Calculated properties

At the r2SCAN+D3(BJ) level, SbAsSe4 (space group Cm) shows a mean nearest-neighbour (NN) distance of arsenic for a coordination number of 5 of 2.675 Å and a mean nearest-neighbour (NN) distance of antimony for a coordination number of 5 of 2.810 Å.